Calculated properties

When a (010) slab of tungsten ruthenium oxide (WRuO₄) [Cmmm, No. 65] (d_slab = 3.4 Å) is calculated with PET-OMAD-S (machine-learned potential), the specific surface energy is 0.8 J m⁻².

When the (110) surface of zinc-blende ScN [F-43m] (10.3 Å film) is calculated with r2SCAN+rVV10, the specific surface energy is 1.9 J m⁻².

We ran PBE on a (001) slab of fcc silver (d_slab = 10.1 Å) (remark: doubtful: it includes the strain energy of another functional's geometry) and found that its specific surface energy is 0.8 J m⁻². In the lab, Ag (Fm-3m) shows a mean surface energy of 1.14 J/m².

We ran SevenNet-l3i5 (machine-learned potential) on a (110) slab of tungsten molybdenum silicide (WMoSi₄) [P4/mmm, No. 123] (d_slab = 9.0 Å) and found that its specific surface energy is 1.6 J m⁻².

We ran PBEsol on a (010) slab of Ga₄AsSb₃ [Cm, No. 8] (d_slab = 6.4 Å) and found that its specific surface energy is 0.6 J m⁻².

When the (100) surface of Ni5Ag2 [C2/m] (5.1 Å film) is calculated with PET-OMat-S (machine-learned potential), the specific surface energy is 1.5 J m⁻².

We ran PBEsol on a (001) slab of epsilon-dititanium nitride (d_slab = 6.1 Å) (remark: doubtful: it includes the strain energy of another functional's geometry) and found that its specific surface energy is 3.1 J m⁻².

We ran PET-OMAD-S (machine-learned potential) on a (101̄0) slab of wurtzite aluminum antimonide [P6₃mc, No. 186] (d_slab = 7.5 Å) and found that its specific surface energy is 0.5 J m⁻².

When a (101̄0) slab of wurtzite zinc oxide [P6₃mc, No. 186] (d_slab = 5.6 Å) is calculated with SevenNet-l3i5 (machine-learned potential), the specific surface energy is 0.8 J m⁻².

We ran PBEsol on a (112̄0) slab of Mg₃HgSTe₃ [P3m1, No. 156] (d_slab = 6.7 Å) and found that its specific surface energy is 0.3 J m⁻².

We ran PBE+D3 on a (100) slab of orthorhombic zinc germanium nitride (d_slab = 13.8 Å) (remark: doubtful: it includes the strain energy of another functional's geometry) and found that its specific surface energy is 2.0 J m⁻².

When a (112̄0) slab of magnesium silicon nitride [R3m, No. 160] (d_slab = 6.2 Å) is calculated with PBE+D3(BJ) (remark: doubtful: it includes the strain energy of another functional's geometry), the specific surface energy is 1.4 J m⁻².

When the (110) surface of galena (PbS) [Fm-3m] (8.5 Å film) is calculated with PBE, the specific surface energy is 0.2 J m⁻².

When a (100) slab of GaAl₄P₃As₂ [Imm2, No. 44] (d_slab = 7.9 Å) is calculated with PET-OMAD-S (machine-learned potential), the specific surface energy is 0.9 J m⁻².

We ran MACE-MPA-0 (machine-learned potential) on a (100) slab of Ga₃As₂Bi [I4̄m2, No. 119] (d_slab = 6.3 Å) and found that its specific surface energy is 0.4 J m⁻².

We ran PET-OMat-S+D3(BJ) (machine-learned potential) on a (112̄0) slab of magnesium cadmium selenide (MgCdSe₂) [P3m1, No. 156] (d_slab = 8.6 Å) and found that its specific surface energy is 0.5 J m⁻².

When a (001) slab of zinc metastannate [C2/m, No. 12] (d_slab = 18.0 Å) is calculated with PBE, the specific surface energy is 0.6 J m⁻².

When a (112̄0) slab of Mg₃SSeTe [P3m1, No. 156] (d_slab = 8.5 Å) is calculated with PET-OMat-S (machine-learned potential), the specific surface energy is 0.3 J m⁻².

We ran PBE on a (110) slab of titanium tantalum silicide (TiTaSi₄) [F222, No. 22] (d_slab = 6.3 Å) and found that its specific surface energy is 2.4 J m⁻².

When a (100) slab of TiSiGe [Fdd2, No. 43] (d_slab = 6.1 Å) is calculated with MACE-MPA-0 (machine-learned potential), the specific surface energy is 1.7 J m⁻².

We ran PBE on a (110) slab of intermetallic FePt₂Ni [P4/mmm, No. 123] (d_slab = 3.8 Å) and found that its specific surface energy is 2.0 J m⁻².

When a (101̄0) slab of molybdenum mononitride [P6₃/mmc, No. 194] (d_slab = 5.0 Å) is calculated with PBE, the specific surface energy is 1.8 J m⁻².

When a (110) slab of intermetallic W₃Mo₂ [C2/m, No. 12] (d_slab = 8.4 Å) is calculated with PBEsol, the specific surface energy is 3.6 J m⁻².

When the (110) surface of CoAgAl2 [P4/mmm] (6.1 Å film) is calculated with PET-OMat-S (machine-learned potential), the specific surface energy is 1.3 J m⁻².

We ran PBE on a (010) slab of intermetallic NbMo₅ [Cmmm, No. 65] (d_slab = 20.0 Å) (remark: doubtful: it includes the strain energy of another functional's geometry) and found that its specific surface energy is 2.9 J m⁻².

When a (110) slab of Cd₃SeS₂ [Cmc2₁, No. 36] (d_slab = 18.8 Å) is calculated with Stillinger-Weber (force field), the specific surface energy is 0.9 J m⁻².

When a (112̄0) slab of barium calcium fluoride (BaCaF₄) [R3̄m, No. 166] (d_slab = 8.3 Å) is calculated with PW91 (remark: doubtful: it includes the strain energy of another functional's geometry), the specific surface energy is 0.3 J m⁻².

When a (100) slab of scandium niobium silicide (ScNbSi₂) [Pmn2₁, No. 31] (d_slab = 9.2 Å) is calculated with PBE, the specific surface energy is 1.8 J m⁻².

When the (11-20) surface of LiCoO2 [P63mc] (5.7 Å film) is calculated with PET-OMAD-S (machine-learned potential), the specific surface energy is 2.1 J m⁻².

When a (110) slab of scandium indium nitride (Sc₃InN₄) [P4/mmm, No. 123] (d_slab = 6.8 Å) is calculated with PET-OMat-S (machine-learned potential), the specific surface energy is 1.0 J m⁻².

When a (101̄0) slab of cobalt aluminide [P6₃/mmc, No. 194] (d_slab = 4.6 Å) is calculated with PBE (remark: doubtful: it includes the strain energy of another functional's geometry), the specific surface energy is 1.3 J m⁻².

We ran EAM (force field) on a (101̄0) slab of intermetallic MoAl₅ [P6₃22, No. 182] (d_slab = 12.7 Å) and found that its specific surface energy is 1.3 J m⁻².